Relaxed structures from a DFT study of the reaction SiH4 → SiH3* + H* (dissociative adsorption) on bare Re(0001)

They can include metastable forms and reference structures, such as a clean host or a free molecule. Learned potentials proposed many of the starting structures, and made any amorphous part.

A slab (H4Re64Si), relaxed in r2SCAN+rVV10 with the first 32 atoms held:
69
Lattice="11.006 0 0 -5.503 9.5315 0 0 0 25" pbc="T T F"
Re 0 1.589 6
Re 2.752 1.589 6
Re 5.503 1.589 6
Re 8.255 1.589 6
Re -1.376 3.971 6
Re 1.376 3.971 6
Re 4.127 3.971 6
Re 6.879 3.971 6
Re -2.752 6.354 6
Re 0 6.354 6
Re 2.752 6.354 6
Re 5.503 6.354 6
Re -4.127 8.737 6
Re -1.376 8.737 6
Re 1.376 8.737 6
Re 4.127 8.737 6
Re 1.376 0.794 8.226
Re 4.127 0.794 8.226
Re 6.879 0.794 8.226
Re 9.63 0.794 8.226
Re 0 3.177 8.226
Re 2.752 3.177 8.226
Re 5.503 3.177 8.226
Re 8.255 3.177 8.226
Re -1.376 5.56 8.226
Re 1.376 5.56 8.226
Re 4.127 5.56 8.226
Re 6.879 5.56 8.226
Re -2.752 7.943 8.226
Re 0 7.943 8.226
Re 2.752 7.943 8.226
Re 5.503 7.943 8.226
Re 0 1.59 10.51
Re 2.749 1.588 10.513
Re 8.257 1.588 10.513
Re -1.371 3.974 10.515
Re 1.371 3.974 10.515
Re 4.127 3.974 10.513
Re 6.879 3.974 10.513
Re 0 6.349 10.515
Re -2.75 6.354 10.51
Re 2.75 6.354 10.51
Re 5.503 6.358 10.529
Re -4.13 8.736 10.529
Re -1.378 8.735 10.513
Re 1.378 8.735 10.513
Re 4.13 8.736 10.529
Re 5.503 1.589 10.592
Re 1.357 0.794 12.603
Re 9.648 0.794 12.603
Re 0 3.179 12.613
Re 2.738 3.185 12.578
Re 8.268 3.185 12.578
Re -1.374 5.559 12.614
Re 1.374 5.559 12.614
Re 4.118 5.576 12.603
Re 6.888 5.576 12.603
Re -2.76 7.927 12.603
Re 0 7.928 12.578
Re 2.76 7.927 12.603
Re 5.503 7.943 12.617
Re 4.071 0.762 12.693
Re 6.935 0.762 12.692
Re 5.503 3.242 12.693
H 3.993 0.715 14.475
H 7.014 0.717 14.475
Si 5.503 1.588 14.523
H 5.504 3.332 14.475
H 5.502 1.588 16.002

A slab (H4Re64Si), relaxed in r2SCAN+rVV10 with the first 32 atoms held:
69
Lattice="11.006 0 0 -5.503 9.5315 0 0 0 25" pbc="T T F"
Re 0 1.589 6
Re 2.752 1.589 6
Re 5.503 1.589 6
Re 8.254 1.589 6
Re -1.376 3.971 6
Re 1.376 3.971 6
Re 4.127 3.971 6
Re 6.879 3.971 6
Re -2.752 6.354 6
Re 0 6.354 6
Re 2.752 6.354 6
Re 5.503 6.354 6
Re -4.127 8.737 6
Re -1.376 8.737 6
Re 1.376 8.737 6
Re 4.127 8.737 6
Re 1.376 0.794 8.226
Re 4.127 0.794 8.226
Re 6.879 0.794 8.226
Re 9.63 0.794 8.226
Re 0 3.177 8.226
Re 2.752 3.177 8.226
Re 5.503 3.177 8.226
Re 8.254 3.177 8.226
Re -1.376 5.56 8.226
Re 1.376 5.56 8.226
Re 4.127 5.56 8.226
Re 6.879 5.56 8.226
Re -2.752 7.943 8.226
Re 0 7.943 8.226
Re 2.752 7.943 8.226
Re 5.503 7.943 8.226
Re -0.008 1.587 10.518
Re 8.262 1.587 10.517
Re -1.376 3.97 10.508
Re 1.375 3.972 10.512
Re 6.879 3.972 10.512
Re -2.751 6.354 10.508
Re 0 6.353 10.508
Re 2.748 6.361 10.518
Re 5.505 6.361 10.517
Re -4.133 8.731 10.517
Re -1.376 8.736 10.512
Re 1.381 8.732 10.517
Re 4.127 8.737 10.527
Re 2.757 1.592 10.552
Re 5.497 1.592 10.552
Re 4.127 3.964 10.553
Re 1.346 0.776 12.592
Re 6.909 0.776 12.591
Re 9.63 0.791 12.613
Re -0.013 3.176 12.601
Re 8.268 3.176 12.6
Re -1.376 5.56 12.609
Re 1.37 5.571 12.601
Re 4.127 5.594 12.592
Re 6.884 5.571 12.599
Re -2.759 7.932 12.598
Re 0.007 7.931 12.598
Re 2.754 7.944 12.612
Re 5.501 7.944 12.612
Re 4.127 0.739 12.687
Re 2.703 3.204 12.687
Re 5.55 3.203 12.686
H 4.128 0.629 14.464
Si 4.125 2.382 14.513
H 2.608 3.262 14.464
H 5.641 3.256 14.466
H 4.12 2.38 15.991

A slab (H4Re64Si), relaxed in r2SCAN+rVV10 with the first 32 atoms held:
69
Lattice="11.006 0 0 -5.503 9.5315 0 0 0 25" pbc="T T F"
Re 0 1.589 6
Re 2.752 1.589 6
Re 5.503 1.589 6
Re 8.255 1.589 6
Re -1.376 3.971 6
Re 1.376 3.971 6
Re 4.127 3.971 6
Re 6.879 3.971 6
Re -2.752 6.354 6
Re 0 6.354 6
Re 2.752 6.354 6
Re 5.503 6.354 6
Re -4.127 8.737 6
Re -1.376 8.737 6
Re 1.376 8.737 6
Re 4.127 8.737 6
Re 1.376 0.794 8.226
Re 4.127 0.794 8.226
Re 6.879 0.794 8.226
Re 9.63 0.794 8.226
Re 0 3.177 8.226
Re 2.752 3.177 8.226
Re 5.503 3.177 8.226
Re 8.255 3.177 8.226
Re -1.376 5.56 8.226
Re 1.376 5.56 8.226
Re 4.127 5.56 8.226
Re 6.879 5.56 8.226
Re -2.752 7.943 8.226
Re 0 7.943 8.226
Re 2.752 7.943 8.226
Re 5.503 7.943 8.226
Re 0.004 1.591 10.512
Re 5.511 1.593 10.539
Re 8.255 1.586 10.512
Re -1.379 3.969 10.507
Re 1.374 3.978 10.517
Re 4.128 3.977 10.516
Re 6.876 3.973 10.512
Re 0.005 6.349 10.517
Re 5.499 6.35 10.514
Re -2.748 6.357 10.512
Re 2.751 6.354 10.524
Re 1.381 8.735 10.516
Re 4.121 8.736 10.514
Re 2.753 1.581 10.553
Re -4.119 8.742 10.557
Re -1.382 8.742 10.553
Re 6.902 0.774 12.624
Re 9.617 0.799 12.589
Re -0.001 3.188 12.599
Re 2.75 3.195 12.597
Re 5.498 3.207 12.624
Re 8.261 3.181 12.611
Re 6.876 5.546 12.589
Re -1.367 5.554 12.599
Re 1.378 5.561 12.607
Re 4.126 5.555 12.604
Re 0.014 7.933 12.596
Re 2.746 7.944 12.604
Re 5.468 7.923 12.59
Re 1.327 0.81 12.693
Re 4.14 0.801 12.701
Re -2.763 7.893 12.693
H 5.505 1.59 13.735
Si 2.764 0.007 14.537
H 1.192 0.696 14.491
H -2.926 7.831 14.491
H 2.868 0.067 16.014

A slab (H4Re64Si), relaxed in r2SCAN+rVV10 with the first 32 atoms held:
69
Lattice="11.006 0 0 -5.503 9.5315 0 0 0 25" pbc="T T F"
Re 0 1.589 6
Re 2.752 1.589 6
Re 5.503 1.589 6
Re 8.255 1.589 6
Re -1.376 3.971 6
Re 1.376 3.971 6
Re 4.127 3.971 6
Re 6.879 3.971 6
Re -2.752 6.354 6
Re 0 6.354 6
Re 2.752 6.354 6
Re 5.503 6.354 6
Re -4.127 8.737 6
Re -1.376 8.737 6
Re 1.376 8.737 6
Re 4.127 8.737 6
Re 1.376 0.794 8.226
Re 4.127 0.794 8.226
Re 6.879 0.794 8.226
Re 9.63 0.794 8.226
Re 0 3.177 8.226
Re 2.752 3.177 8.226
Re 5.503 3.177 8.226
Re 8.255 3.177 8.226
Re -1.376 5.56 8.226
Re 1.376 5.56 8.226
Re 4.127 5.56 8.226
Re 6.879 5.56 8.226
Re -2.752 7.943 8.226
Re 0 7.943 8.226
Re 2.752 7.943 8.226
Re 5.503 7.943 8.226
Re 0 1.586 10.512
Re 2.744 1.593 10.539
Re 8.25 1.591 10.512
Re -1.372 3.97 10.507
Re 1.378 3.973 10.512
Re 4.126 3.977 10.516
Re 6.88 3.978 10.517
Re -2.757 6.35 10.517
Re 2.756 6.35 10.513
Re -0.004 6.357 10.512
Re 5.504 6.354 10.523
Re -4.132 8.735 10.516
Re 4.134 8.736 10.514
Re 5.502 1.581 10.553
Re -1.37 8.742 10.553
Re 1.368 8.742 10.557
Re 1.352 0.775 12.625
Re 9.643 0.799 12.589
Re -0.006 3.181 12.61
Re 2.757 3.207 12.625
Re 5.504 3.195 12.596
Re 8.255 3.188 12.598
Re 1.378 5.547 12.589
Re -1.385 5.554 12.599
Re 4.128 5.555 12.603
Re 6.876 5.562 12.606
Re -2.766 7.933 12.597
Re 2.786 7.923 12.59
Re 5.508 7.945 12.603
Re 4.115 0.801 12.702
Re 6.928 0.81 12.693
Re 0.011 7.893 12.693
H 2.748 1.591 13.735
Si 5.491 0.007 14.538
H 7.064 0.698 14.49
H 0.179 7.831 14.489
H 5.387 0.069 16.015

A slab (H4Re64Si), relaxed in r2SCAN+rVV10 with the first 32 atoms held:
69
Lattice="11.006 0 0 -5.503 9.5315 0 0 0 25" pbc="T T F"
Re 0 1.589 6
Re 2.752 1.589 6
Re 5.503 1.589 6
Re 8.255 1.589 6
Re -1.376 3.971 6
Re 1.376 3.971 6
Re 4.127 3.971 6
Re 6.879 3.971 6
Re -2.752 6.354 6
Re 0 6.354 6
Re 2.752 6.354 6
Re 5.503 6.354 6
Re -4.127 8.737 6
Re -1.376 8.737 6
Re 1.376 8.737 6
Re 4.127 8.737 6
Re 1.376 0.794 8.226
Re 4.127 0.794 8.226
Re 6.879 0.794 8.226
Re 9.63 0.794 8.226
Re 0 3.177 8.226
Re 2.752 3.177 8.226
Re 5.503 3.177 8.226
Re 8.255 3.177 8.226
Re -1.376 5.56 8.226
Re 1.376 5.56 8.226
Re 4.127 5.56 8.226
Re 6.879 5.56 8.226
Re -2.752 7.943 8.226
Re 0 7.943 8.226
Re 2.752 7.943 8.226
Re 5.503 7.943 8.226
Re -0.004 1.588 10.522
Re 2.741 1.59 10.54
Re 5.512 1.585 10.518
Re 8.257 1.593 10.519
Re -1.375 3.963 10.515
Re 1.373 3.973 10.51
Re 4.124 3.971 10.524
Re 6.88 3.968 10.512
Re -2.756 6.356 10.513
Re 0 6.353 10.51
Re 2.754 6.353 10.526
Re 5.5 6.351 10.526
Re -4.133 8.736 10.514
Re 1.379 8.736 10.507
Re 4.126 8.739 10.512
Re -1.374 8.737 10.596
Re 1.341 0.785 12.605
Re 6.881 0.803 12.595
Re 9.629 0.795 12.61
Re -0.003 3.179 12.618
Re 2.749 3.216 12.619
Re 5.51 3.179 12.61
Re 8.249 3.172 12.618
Re -1.377 5.541 12.573
Re 1.383 5.543 12.595
Re 6.87 5.548 12.6
Re 4.127 5.555 12.613
Re 2.77 7.943 12.605
Re 5.488 7.941 12.598
Re 4.153 0.86 12.704
Re -2.796 7.907 12.693
Re 0.055 7.903 12.678
H 2.775 1.637 13.725
H 0.003 7.729 14.487
H -2.721 7.797 14.504
Si -1.331 8.776 14.525
H -1.33 8.971 15.993

A slab (H4Re64Si), relaxed in r2SCAN+rVV10 with the first 32 atoms held:
69
Lattice="11.006 0 0 -5.503 9.5315 0 0 0 25" pbc="T T F"
Re 0 1.589 6
Re 2.752 1.589 6
Re 5.503 1.589 6
Re 8.254 1.589 6
Re -1.376 3.971 6
Re 1.376 3.971 6
Re 4.127 3.971 6
Re 6.879 3.971 6
Re -2.752 6.354 6
Re 0 6.354 6
Re 2.752 6.354 6
Re 5.503 6.354 6
Re -4.127 8.737 6
Re -1.376 8.737 6
Re 1.376 8.737 6
Re 4.127 8.737 6
Re 1.376 0.794 8.226
Re 4.127 0.794 8.226
Re 6.879 0.794 8.226
Re 9.63 0.794 8.226
Re 0 3.177 8.226
Re 2.752 3.177 8.226
Re 5.503 3.177 8.226
Re 8.254 3.177 8.226
Re -1.376 5.56 8.226
Re 1.376 5.56 8.226
Re 4.127 5.56 8.226
Re 6.879 5.56 8.226
Re -2.752 7.943 8.226
Re 0 7.943 8.226
Re 2.752 7.943 8.226
Re 5.503 7.943 8.226
Re -0.007 1.587 10.517
Re 8.261 1.587 10.516
Re -1.375 3.974 10.507
Re 1.376 3.967 10.512
Re 6.879 3.967 10.512
Re -2.754 6.355 10.511
Re 0.003 6.355 10.511
Re 2.749 6.36 10.514
Re 5.505 6.361 10.514
Re -4.132 8.734 10.516
Re -1.376 8.728 10.539
Re 1.38 8.734 10.516
Re 4.127 8.738 10.524
Re 2.759 1.591 10.552
Re 5.496 1.591 10.552
Re 4.127 3.962 10.557
Re 1.36 0.786 12.596
Re 6.895 0.787 12.597
Re 9.63 0.792 12.607
Re -0.009 3.173 12.6
Re 8.265 3.173 12.6
Re -1.376 5.552 12.609
Re 1.365 5.569 12.59
Re 4.127 5.6 12.59
Re 6.889 5.568 12.589
Re -2.781 7.933 12.624
Re 0.029 7.932 12.624
Re 2.748 7.946 12.603
Re 5.507 7.947 12.604
Re 4.128 0.779 12.702
Re 2.714 3.211 12.692
Re 5.541 3.212 12.692
H -1.375 8.732 13.734
Si 4.127 2.368 14.537
H 2.749 3.388 14.49
H 5.512 3.38 14.491
H 4.125 2.245 16.014
